First-principles data

Within PBE0-D3(BJ), the gas-phase reaction BaI2 → BaI + I is found to have a length of the Ba-I bond to the dissociating ligand before dissociation of 3.110 Å, a total Wiberg-Mayer bond index to the leaving ligand of 0.42, a relaxed bond force constant k_relaxed for the bond that dissociates of 85 N/m, a q_Bader(leaving ligand) in the reactant of -0.77 e and a vertical electronic dissociation energy (unrelaxed fragments) of 387 kJ mol⁻¹.